Relaxed structures from a DFT study of Cu on Zn's site at the perfect screw dislocation in ZnSe (F-43m)

They can include metastable forms and reference structures, such as a clean host or a free molecule. Learned potentials proposed many of the starting structures, and made any amorphous part.

The defect in the dipole's cell (CuSe288Zn287, charge -1), relaxed in r2SCAN:
576
Lattice="21.2817 -19.6264 2.0022 20.5827 19.6264 -2.0039 0 0 16.0278" pbc="T T T"
Zn 30.054 10.231 -0.957
Se 13.788 9.341 -0.819
Zn 13.806 6.888 -0.695
Se 27.719 9.47 -0.748
Zn 16.105 10.159 -0.657
Se 16.101 12.608 -0.67
Se 20.757 9.392 -0.566
Zn 23.067 10.233 -0.591
Se 23.062 12.689 -0.551
Zn 18.405 13.446 -0.551
Zn 25.374 13.521 -0.629
Se 18.46 6.092 -0.521
Se 25.414 6.176 -0.537
Zn 20.767 6.936 -0.483
Se 18.387 15.896 -0.423
Zn 20.681 16.744 -0.375
Se 23.143 2.873 -0.263
Zn 18.49 3.638 -0.331
Zn 25.44 3.723 -0.327
Se 20.601 19.193 -0.109
Se 20.968 -0.43 0.067
Zn 16.351 0.346 0.061
Zn 23.256 0.43 0.075
Se 14.086 -0.51 0.162
Se 27.956 -0.357 0.245
Zn 21.042 -2.877 0.331
Se 5.659 2.921 0.306
Se 25.708 -3.641 0.431
Zn 35.896 3.578 0.437
Zn 14.107 -2.931 0.539
Zn 28.03 -2.812 0.545
Zn 30.297 0.396 0.503
Zn 7.93 3.799 0.583
Se 33.617 2.711 0.66
Se 7.962 6.226 0.713
Se 30.393 -6.938 0.8
Zn 11.802 -6.171 0.908
Se 11.8 -3.732 0.935
Zn 31.23 6.94 0.908
Zn 32.724 -6.159 1.04
Se 32.722 -3.725 0.992
Se 10.293 9.395 0.952
Se 31.225 9.402 1.011
Zn 10.31 6.942 1.058
Se 9.465 -6.936 1.158
Se 28.886 6.242 1.241
Zn 12.621 10.182 1.154
Se 12.681 2.726 1.318
Se 14.97 6.051 1.343
Zn 26.554 10.271 1.281
Zn 14.928 13.427 1.32
Zn 7.102 -2.855 1.424
Zn 35.019 -2.931 1.409
Zn 28.893 3.805 1.361
Se 17.275 9.346 1.362
Se 24.241 9.438 1.406
Zn 19.584 10.188 1.433
Se 26.554 12.728 1.351
Se 4.773 -3.644 1.532
Zn 14.985 3.584 1.53
Se 21.941 6.137 1.53
Zn 17.282 6.89 1.462
Zn 24.248 6.982 1.467
Se 19.579 12.642 1.451
Zn 21.885 13.483 1.466
Se 21.863 15.938 1.608
Se 19.676 2.831 1.705
Se 26.609 2.9 1.669
Zn 21.973 3.684 1.72
Se 34.97 -0.51 1.766
Se 6.892 -0.377 1.813
Zn 37.237 0.338 1.896
Zn 2.293 0.434 1.903
Zn 19.799 0.389 2.043
Se 17.52 -0.472 2.087
Se 24.407 -0.391 2.108
Zn 12.794 0.288 2.072
Zn 26.707 0.454 2.167
Zn 8.997 0.634 2.243
Se 20.017 -16.797 2.266
Zn 22.303 -15.937 2.257
Zn 4.482 3.744 2.323
Se 22.284 -13.488 2.44
Se 22.213 -3.686 2.354
Zn 17.57 -2.917 2.365
Zn 24.521 -2.835 2.403
Se 37.115 2.775 2.385
Zn 17.621 -12.738 2.508
Zn 24.584 -12.636 2.502
Zn 19.928 -9.436 2.532
Se 19.928 -6.983 2.509
Zn 22.234 -6.136 2.497
Se 15.276 -3.761 2.534
Se 15.317 -13.578 2.629
Se 17.623 -10.281 2.603
Se 24.586 -10.188 2.559
Se 26.898 -6.902 2.613
Zn 15.283 -6.205 2.635
Se 29.212 -3.638 2.598
Se 9.143 3.007 2.611
Zn 26.898 -9.348 2.684
Se 31.539 -0.374 2.682
Zn 32.398 3.646 2.748
Zn 12.971 -9.454 2.809
Zn 29.226 -6.086 2.766
Se 12.967 -7.004 2.882
Zn 31.53 -2.788 2.915
Se 32.411 6.113 2.863
Zn 10.651 -2.852 2.967
Se 33.894 -6.999 3.074
Se 11.478 6.089 3.109
Zn 30.055 10.233 3.052
Zn 8.3 -6.096 3.201
Se 10.78 -0.452 3.225
Zn 11.527 3.63 3.225
Se 13.788 9.344 3.185
Se 30.065 3.05 3.334
Zn 13.807 6.89 3.312
Zn 27.723 7.016 3.276
Se 27.721 9.468 3.265
Zn 16.105 10.162 3.349
Se 16.099 12.611 3.335
Se 36.2 -3.759 3.416
Se 8.306 -3.63 3.37
Se 20.759 9.391 3.442
Zn 23.069 10.232 3.417
Zn 25.375 13.521 3.379
Se 18.462 6.091 3.487
Se 25.416 6.18 3.469
Zn 20.769 6.936 3.523
Se 23.063 12.689 3.457
Zn 18.404 13.447 3.455
Zn 38.49 -2.918 3.591
Zn 3.582 -2.849 3.569
Cu 29.739 0.759 3.578
Se 16.194 2.781 3.588
Zn 25.441 3.727 3.645
Se 18.387 15.897 3.583
Zn 20.681 16.744 3.631
Se 23.143 2.874 3.744
Zn 18.492 3.637 3.677
Zn 33.641 0.344 3.8
Se 38.437 -0.475 3.866
Se 3.462 -0.396 3.873
Zn 40.709 0.388 3.921
Zn 5.718 0.499 3.867
Se 20.601 19.193 3.894
Se 20.955 -0.432 4.076
Zn 16.352 0.346 4.07
Zn 23.239 0.43 4.072
Se 23.483 -16.752 4.239
Se 14.087 -0.51 4.17
Se 27.831 -0.378 4.207
Zn 18.82 -15.993 4.303
Zn 21.038 -2.879 4.336
Se 5.66 2.92 4.314
Se 18.739 -3.729 4.379
Se 25.699 -3.651 4.436
Zn 35.891 3.579 4.438
Se 18.804 -13.538 4.49
Se 25.76 -13.44 4.506
Zn 21.104 -12.689 4.455
Se 21.103 -10.237 4.531
Se 23.407 -6.94 4.513
Zn 18.758 -6.178 4.511
Zn 14.108 -2.931 4.547
Zn 28.023 -2.799 4.537
Zn 16.455 -9.467 4.622
Zn 23.409 -9.39 4.556
Se 16.452 -7.016 4.628
Zn 25.718 -6.097 4.592
Se 33.589 2.742 4.641
Zn 7.93 3.799 4.59
Zn 14.15 -12.736 4.663
Zn 28.064 -12.599 4.698
Se 28.072 -10.158 4.708
Se 7.963 6.226 4.72
Se 14.141 -10.278 4.785
Se 30.396 -6.933 4.806
Zn 30.406 -9.383 4.921
Zn 11.802 -6.17 4.916
Se 11.8 -3.731 4.942
Zn 31.232 6.935 4.913
Zn 32.722 -6.126 5.032
Se 32.705 -3.689 4.97
Se 10.294 9.396 4.958
Se 31.225 9.397 5.02
Zn 10.311 6.944 5.064
Se 9.466 -6.934 5.167
Zn 12.621 10.191 5.155
Se 12.682 2.727 5.326
Zn 28.884 3.778 5.349
Se 14.971 6.052 5.349
Se 28.89 6.229 5.266
Zn 26.555 10.27 5.291
Zn 14.923 13.438 5.321
Zn 7.103 -2.855 5.432
Zn 35.011 -2.9 5.395
Se 17.275 9.347 5.367
Se 24.242 9.437 5.415
Zn 19.584 10.188 5.44
Se 26.554 12.727 5.36
Se 4.774 -3.645 5.54
Zn 14.987 3.585 5.538
Se 21.943 6.138 5.539
Zn 17.283 6.891 5.468
Zn 24.25 6.98 5.474
Se 19.579 12.643 5.457
Zn 21.885 13.483 5.473
Se 21.863 15.938 5.614
Se 34.977 -0.482 5.729
Se 19.679 2.831 5.715
Se 26.6 2.919 5.671
Zn 21.976 3.685 5.727
Se 6.893 -0.377 5.82
Zn 37.244 0.346 5.884
Zn 2.292 0.434 5.908
Se 17.519 -0.472 6.098
Se 24.372 -0.397 6.123
Zn 12.796 0.288 6.08
Zn 19.798 0.389 6.056
Zn 26.638 0.483 6.095
Se 20.016 -16.798 6.274
Zn 22.303 -15.937 6.264
Zn 8.999 0.633 6.25
Zn 4.482 3.744 6.33
Se 22.284 -13.488 6.447
Se 22.209 -3.689 6.362
Zn 17.57 -2.918 6.373
Zn 24.517 -2.844 6.401
Se 37.111 2.781 6.387
Zn 17.619 -12.739 6.515
Zn 24.584 -12.635 6.509
Zn 19.928 -9.438 6.539
Se 19.926 -6.985 6.517
Zn 22.232 -6.139 6.504
Se 15.275 -3.761 6.543
Se 15.313 -13.577 6.633
Se 17.622 -10.282 6.61
Se 24.587 -10.187 6.567
Se 26.901 -6.9 6.618
Zn 15.283 -6.205 6.643
Se 29.233 -3.632 6.598
Se 9.143 3.007 6.618
Zn 26.899 -9.347 6.691
Se 31.723 -0.458 6.721
Zn 12.971 -9.455 6.816
Zn 29.23 -6.082 6.771
Zn 32.432 3.616 6.754
Se 12.967 -7.005 6.89
Se 32.404 6.084 6.87
Zn 10.652 -2.852 6.975
Zn 31.573 -2.847 6.981
Se 33.889 -6.988 7.069
Se 11.478 6.089 7.115
Zn 30.057 10.23 7.06
Zn 8.301 -6.096 7.209
Se 10.782 -0.452 7.232
Zn 11.527 3.631 7.231
Se 13.786 9.347 7.188
Zn 13.806 6.892 7.316
Zn 27.724 7.015 7.289
Se 27.723 9.465 7.277
Se 16.097 12.614 7.335
Se 36.193 -3.746 7.408
Se 8.306 -3.63 7.378
Se 30.062 3.008 7.366
Se 20.759 9.391 7.449
Zn 16.103 10.164 7.352
Zn 23.069 10.231 7.425
Zn 25.375 13.519 7.388
Se 18.463 6.092 7.495
Se 25.417 6.182 7.483
Zn 20.77 6.936 7.532
Se 23.062 12.688 7.465
Zn 18.402 13.45 7.459
Zn 38.487 -2.913 7.594
Zn 3.583 -2.85 7.576
Zn 29.909 0.628 7.646
Se 16.196 2.781 7.597
Se 18.385 15.9 7.585
Zn 20.68 16.746 7.636
Zn 18.494 3.638 7.687
Zn 25.44 3.733 7.661
Se 23.147 2.876 7.756
Se 38.436 -0.468 7.864
Se 3.462 -0.397 7.879
Zn 33.711 0.286 7.879
Zn 40.709 0.39 7.924
Zn 5.718 0.498 7.873
Se 20.601 19.195 7.899
Se 20.955 -0.431 8.092
Zn 16.355 0.346 8.081
Zn 23.236 0.434 8.099
Se 23.483 -16.752 8.245
Se 14.089 -0.51 8.179
Se 27.821 -0.377 8.172
Zn 18.818 -15.99 8.308
Zn 21.038 -2.879 8.346
Se 5.66 2.92 8.32
Se 18.74 -3.729 8.388
Se 25.708 -3.642 8.441
Zn 35.896 3.579 8.449
Se 18.804 -13.536 8.497
Se 25.76 -13.441 8.514
Zn 21.105 -12.687 8.461
Se 21.105 -10.234 8.539
Se 23.412 -6.935 8.519
Zn 18.756 -6.18 8.519
Zn 28.042 -2.841 8.544
Zn 16.451 -9.472 8.629
Zn 23.412 -9.386 8.563
Se 16.451 -7.02 8.636
Zn 25.725 -6.094 8.598
Zn 14.108 -2.931 8.555
Zn 7.93 3.798 8.597
Zn 14.145 -12.748 8.67
Zn 28.063 -12.601 8.705
Se 28.07 -10.16 8.716
Se 33.602 2.723 8.66
Se 7.962 6.224 8.727
Se 14.136 -10.289 8.792
Se 30.396 -6.938 8.814
Zn 30.405 -9.387 8.928
Zn 11.802 -6.171 8.924
Zn 31.242 6.926 8.925
Se 11.801 -3.732 8.95
Se 32.729 -3.732 9.016
Se 10.293 9.393 8.966
Se 31.225 9.387 9.027
Zn 32.732 -6.164 9.054
Zn 10.31 6.941 9.072
Se 9.466 -6.938 9.175
Zn 12.624 10.176 9.167
Se 12.681 2.726 9.332
Se 28.899 6.21 9.275
Zn 26.556 10.264 9.303
Zn 14.93 13.424 9.332
Zn 7.101 -2.856 9.44
Zn 35.031 -2.926 9.413
Zn 28.883 3.773 9.42
Se 14.968 6.053 9.354
Se 17.272 9.349 9.372
Se 24.241 9.435 9.424
Zn 19.581 10.19 9.445
Se 26.554 12.722 9.369
Se 4.773 -3.646 9.548
Zn 14.985 3.586 9.543
Se 21.944 6.138 9.548
Zn 17.28 6.893 9.473
Zn 24.25 6.98 9.489
Se 19.576 12.645 9.462
Zn 21.882 13.485 9.479
Se 21.859 15.94 9.621
Se 19.683 2.832 9.724
Se 26.604 2.914 9.689
Zn 21.98 3.686 9.741
Se 35.019 -0.508 9.782
Se 6.89 -0.378 9.828
Zn 37.276 0.35 9.898
Zn 2.293 0.435 9.914
Se 17.526 -0.471 10.109
Se 24.416 -0.392 10.13
Zn 12.793 0.288 10.086
Zn 19.806 0.39 10.075
Zn 26.688 0.491 10.147
Se 20.015 -16.795 10.278
Zn 22.302 -15.936 10.27
Zn 8.995 0.632 10.259
Zn 4.482 3.744 10.336
Se 22.218 -3.684 10.369
Zn 17.571 -2.917 10.382
Zn 24.527 -2.843 10.415
Se 37.116 2.781 10.397
Se 22.285 -13.487 10.454
Zn 17.619 -12.738 10.522
Zn 24.584 -12.634 10.516
Zn 19.928 -9.436 10.546
Se 19.93 -6.982 10.524
Zn 22.236 -6.135 10.511
Se 15.313 -13.578 10.641
Se 17.622 -10.281 10.617
Se 24.588 -10.185 10.574
Se 26.904 -6.896 10.626
Se 15.277 -3.762 10.55
Se 29.238 -3.628 10.612
Se 9.142 3.006 10.625
Zn 26.9 -9.345 10.698
Zn 15.283 -6.207 10.65
Zn 12.971 -9.46 10.824
Zn 29.234 -6.084 10.779
Se 31.718 -0.453 10.758
Zn 32.45 3.611 10.78
Se 12.967 -7.008 10.897
Se 32.408 6.079 10.884
Zn 10.65 -2.854 10.982
Zn 31.585 -2.848 10.995
Se 33.897 -7.006 11.09
Se 11.477 6.087 11.123
Zn 30.056 10.223 11.067
Zn 8.3 -6.099 11.217
Se 10.78 -0.454 11.239
Zn 11.526 3.629 11.238
Se 13.788 9.34 11.2
Zn 13.807 6.887 11.325
Zn 27.733 6.991 11.311
Se 27.725 9.447 11.284
Se 16.099 12.609 11.35
Se 36.207 -3.762 11.425
Se 8.305 -3.633 11.385
Se 30.084 2.99 11.411
Zn 16.104 10.16 11.362
Zn 23.065 10.233 11.431
Zn 25.372 13.523 11.391
Se 18.459 6.093 11.499
Se 25.42 6.174 11.492
Zn 20.765 6.938 11.537
Se 20.755 9.393 11.454
Se 23.06 12.69 11.47
Zn 18.403 13.448 11.469
Zn 38.496 -2.916 11.604
Zn 3.579 -2.848 11.582
Se 16.193 2.781 11.601
Se 18.386 15.898 11.598
Zn 20.68 16.746 11.646
Zn 18.49 3.64 11.691
Zn 25.451 3.726 11.695
Zn 29.978 0.613 11.844
Se 23.157 2.871 11.767
Se 38.45 -0.472 11.88
Se 3.458 -0.395 11.887
Zn 33.727 0.306 11.883
Zn 40.72 0.391 11.934
Zn 5.715 0.498 11.881
Se 20.599 19.194 11.914
Se 20.987 -0.426 12.101
Zn 16.35 0.346 12.086
Zn 23.281 0.43 12.122
Se 14.086 -0.511 12.184
Se 27.849 -0.378 12.206
Se 23.483 -16.751 12.251
Zn 18.821 -15.988 12.316
Se 5.659 2.92 12.327
Se 18.746 -3.726 12.394
Zn 21.045 -2.875 12.354
Se 18.805 -13.534 12.504
Se 25.76 -13.44 12.52
Zn 21.105 -12.685 12.468
Se 21.106 -10.232 12.545
Se 23.413 -6.933 12.526
Zn 18.759 -6.177 12.526
Se 25.712 -3.641 12.452
Zn 35.892 3.575 12.462
Zn 16.452 -9.471 12.637
Zn 23.412 -9.385 12.57
Se 16.453 -7.019 12.643
Zn 25.726 -6.093 12.607
Zn 14.107 -2.933 12.561
Zn 28.049 -2.848 12.57
Zn 7.929 3.798 12.603
Zn 14.147 -12.749 12.681
Zn 28.064 -12.6 12.712
Se 28.07 -10.159 12.722
Se 33.603 2.72 12.69
Se 7.962 6.224 12.734
Se 14.138 -10.289 12.8
Se 30.395 -6.936 12.823
Zn 30.405 -9.387 12.935
Zn 11.801 -6.174 12.931
Zn 31.236 6.921 12.94
Se 11.799 -3.735 12.957
Se 32.734 -3.735 13.024
Se 10.293 9.393 12.973
Se 31.224 9.384 13.034
Zn 32.73 -6.168 13.065
Zn 10.31 6.94 13.078
Se 9.465 -6.943 13.181
Zn 12.623 10.175 13.176
Se 12.68 2.726 13.339
Se 28.905 6.179 13.294
Zn 26.551 10.272 13.298
Zn 14.928 13.424 13.343
Zn 7.101 -2.855 13.445
Zn 35.036 -2.936 13.421
Se 14.968 6.051 13.363
Se 17.273 9.347 13.382
Se 24.239 9.436 13.426
Se 26.552 12.727 13.37
Zn 28.924 3.728 13.506
Zn 17.28 6.891 13.482
Zn 24.244 6.98 13.493
Zn 19.582 10.188 13.454
Se 19.578 12.643 13.471
Zn 21.883 13.485 13.486
Se 4.771 -3.643 13.553
Zn 14.984 3.584 13.551
Se 21.938 6.138 13.55
Se 21.862 15.939 13.628
Se 19.677 2.832 13.725
Se 26.621 2.906 13.712
Zn 21.974 3.686 13.743
Se 35.027 -0.517 13.779
Se 6.89 -0.377 13.834
Zn 37.28 0.35 13.91
Zn 2.291 0.435 13.924
Se 17.523 -0.471 14.11
Zn 12.792 0.288 14.093
Zn 19.803 0.389 14.069
Se 24.472 -0.381 14.155
Zn 26.777 0.489 14.224
Se 20.019 -16.795 14.285
Zn 22.305 -15.934 14.276
Zn 8.995 0.633 14.265
Zn 4.481 3.744 14.343
Se 22.223 -3.679 14.375
Zn 17.571 -2.917 14.387
Zn 24.532 -2.832 14.427
Se 37.122 2.779 14.405
Se 22.286 -13.485 14.46
Zn 17.619 -12.738 14.53
Zn 24.585 -12.633 14.523
Se 19.932 -6.98 14.531
Zn 22.239 -6.132 14.518
Se 15.315 -13.58 14.65
Se 17.623 -10.281 14.625
Se 24.589 -10.184 14.58
Zn 19.929 -9.434 14.553
Se 26.904 -6.896 14.633
Se 15.276 -3.763 14.556
Se 29.241 -3.623 14.628
Se 9.141 3.007 14.632
Zn 26.9 -9.344 14.705
Zn 15.282 -6.207 14.657
Zn 12.97 -9.462 14.832
Zn 29.232 -6.075 14.787
Se 31.64 -0.412 14.759
Zn 32.369 3.607 14.839
Se 12.966 -7.01 14.904
Se 32.404 6.077 14.895
Zn 10.65 -2.853 14.987
Zn 31.598 -2.807 14.983
Se 33.896 -7.006 15.1
Se 11.477 6.088 15.13
Zn 8.299 -6.097 15.221
Se 10.779 -0.453 15.245
Zn 11.526 3.629 15.245
Zn 27.716 7.022 15.29
Se 36.201 -3.761 15.442
Se 8.305 -3.631 15.39
Se 30.091 2.835 15.463
Zn 38.49 -2.918 15.615
Zn 3.581 -2.848 15.59
Se 16.193 2.781 15.608
Zn 33.712 0.262 15.834
Se 38.434 -0.475 15.9
Se 3.461 -0.396 15.894
Zn 40.707 0.388 15.948
Zn 5.717 0.499 15.888
Se 23.483 -16.751 16.259
Zn 18.826 -15.988 16.322
Se 18.742 -3.728 16.4
Se 18.807 -13.535 16.51
Se 25.76 -13.441 16.527
Zn 21.107 -12.685 16.475
Se 23.413 -6.934 16.533
Zn 18.757 -6.179 16.532
Se 21.106 -10.233 16.552
Zn 16.449 -9.473 16.643
Zn 23.412 -9.385 16.577
Se 16.452 -7.02 16.649
Zn 25.726 -6.091 16.613
Zn 14.143 -12.755 16.689
Zn 28.063 -12.601 16.719
Se 28.07 -10.16 16.729
Se 14.136 -10.293 16.807
Zn 30.404 -9.387 16.941
